Computed values

[HSE] A-La2O3, complex formed by a H interstitial and a N-on-O substitution, charge -1, spin 1/2, on the O site with 6 La at a mean 2.73 Å, about C3v symmetry, nucleus: N with 1 H at 1.05 Å and 6 La at 2.67 to 2.83 Å, part of the defect, 1.05 Å from the atom with the most spin (remark: this charge is never the stable one): net p-electron spin within the atom's projector augmented-wave sphere = 0.018 electrons
[HSE] AlN, complex formed by a Si-on-Al substitution and a Ge-on-Al substitution, charge +1, spin 1/2, about Cs symmetry, nucleus: N with 3 Al at 1.87 to 1.91 Å and 1 Ge at 1.96 Å, 1.96 Å from the atom with the most spin (remark: this charge is never the stable one): net p-electron spin within the atom's projector augmented-wave sphere = 0.086 electrons
[HSE] alpha-Al2O3, complex formed by a La-on-Al substitution and a Ge-on-Al substitution, charge +2, spin 1/2, about C1 symmetry, nucleus: O with 4 Al at 1.88 to 2.24 Å and 1 O at 2.09 Å, with the most spin: net p-electron spin within the atom's projector augmented-wave sphere = 0.460 electrons
[HSE] c-BN, complex formed by a vacant N site and a Be-on-B substitution, charge -1, spin 1/2, about Cs symmetry, nucleus: N with 3 B at 1.52 to 1.53 Å and 1 Be at 1.70 Å, 4.06 Å from the atom with the most spin: net p-electron spin within the atom's projector augmented-wave sphere = 0.008 electrons
[HSE] Si2N2O (#36), complex formed by a P-on-Si substitution and a F-on-O substitution, charge +1, spin 1/2, about C1 symmetry, nucleus: N with 1 P at 1.64 Å and 2 Si at 1.76 to 1.77 Å, 1.64 Å from the atom with the most spin: net p-electron spin within the atom's projector augmented-wave sphere = 0.065 electrons
[HSE] monoclinic ZrO2 (P21/c), Sn on Zr's site, charge -1, spin 1/2, about C1 symmetry, nucleus: O with 3 Zr at 2.11 to 2.23 Å and 1 Sn at 2.37 Å, 2.37 Å from the atom with the most spin (remark: this charge is never the stable one): net p-electron spin within the atom's projector augmented-wave sphere = 0.024 electrons
[HSE] β-Ga2O3, complex formed by a Zn-on-Ga substitution and a Fe-on-Ga substitution, charge 0, spin 2, on the Ga site with 4 O at a mean 1.84 Å and the Ga site with 6 O at a mean 2.00 Å, about C1 symmetry, nucleus: O with 2 Ga at 1.85 to 1.94 Å and 1 Fe at 1.96 Å, 1.96 Å from the atom with the most spin: net p-electron spin within the atom's projector augmented-wave sphere = 0.118 electrons
[HSE] monoclinic HfO2 (#14), Hg-on-Hf substitution, charge -1, spin 1/2, about C1 symmetry, nucleus: O with 3 Hf at 2.14 to 2.21 Å and 1 Hg at 2.21 Å, 4.36 Å from the atom with the most spin: net p-electron spin within the atom's projector augmented-wave sphere = 0.079 electrons
[HSE] GaN, complex formed by a Be interstitial and a Mn-on-Ga substitution, charge +1, spin 5/2, about Cs symmetry, nucleus: Be with 3 N at 1.66 to 1.72 Å, 4 Ga at 2.27 to 2.61 Å and 1 Mn at 2.28 Å, part of the defect, 2.28 Å from the atom with the most spin: net p-electron spin within the atom's projector augmented-wave sphere = 0.003 electrons
[HSE] hexagonal GeO2, Al-on-Ge substitution, charge +1, spin 1, about C2 symmetry, nucleus: O with 1 Al at 1.68 Å and 1 Ge at 1.72 Å, 2.72 Å from the atom with the most spin, mean of 2 alike: net p-electron spin within the atom's projector augmented-wave sphere = 0.066 electrons
[HSE] ZnO, complex formed by a vacant O site and an Ag-on-Zn substitution, charge 0, spin 1/2, about Cs symmetry, nucleus: O with 4 Zn at 1.93 to 1.99 Å, 3.13 Å from the atom with the most spin (remark: this charge is never the stable one): net p-electron spin within the atom's projector augmented-wave sphere = 0.028 electrons
[HSE] beta-Si3N4 (P63/m), Hg on Si's site, charge -1, spin 1/2, about Cs symmetry, nucleus: N with 2 Si at 1.65 to 1.66 Å and 1 Hg at 2.07 Å, 3.39 Å from the atom with the most spin, mean of 2 alike: net p-electron spin within the atom's projector augmented-wave sphere = 0.039 electrons
[HSE] low quartz (SiO2), complex formed by a Mg-on-Si substitution and a Ga-on-Si substitution, charge 0, spin 1/2, about C1 symmetry, nucleus: O with 1 O at 1.33 Å and 1 Si at 1.72 Å, 1.33 Å from the atom with the most spin: net p-electron spin within the atom's projector augmented-wave sphere = 0.258 electrons
[HSE] ordered Hf0.5Zr0.5O2 (#7), complex formed by a Sr-on-Hf substitution and a Mg-on-Hf substitution, polar orthorhombic phase, Hf and Zr in alternate (001) planes, charge -1, spin 1/2, about C1 symmetry, nucleus: O with 1 Hf at 2.09 Å, 2 Zr at 2.10 to 2.20 Å and 1 Mg at 2.31 Å, 2.85 Å from the atom with the most spin (remark: this charge is never the stable one): net p-electron spin within the atom's projector augmented-wave sphere = 0.012 electrons
[HSE] hafnon (HfSiO4), complex formed by antisite Si on the Hf sublattice and antisite Si on the Hf sublattice, charge +2, spin 1, about C1 symmetry, nucleus: O with 1 Si at 1.63 Å and 2 Hf at 2.12 to 2.33 Å, 4.45 Å from the atom with the most spin: net p-electron spin within the atom's projector augmented-wave sphere = 0.051 electrons
[HSE] MgO, complex formed by a Ga-on-Mg substitution and a Ga-on-Mg substitution, charge -1, spin 1/2, about C2h symmetry, nucleus: O with 5 Mg at 2.01 to 2.15 Å and 1 Ga at 2.23 Å, 2.23 Å from the atom with the most spin, mean of 4 alike (remark: this charge is never the stable one): net p-electron spin within the atom's projector augmented-wave sphere = 0.035 electrons